Simulation summary

## Au3CuSn4 (P-3m1), +1.6% uniaxial strain along [1-100]
PBEsol results
computed band gap: 0.00 eV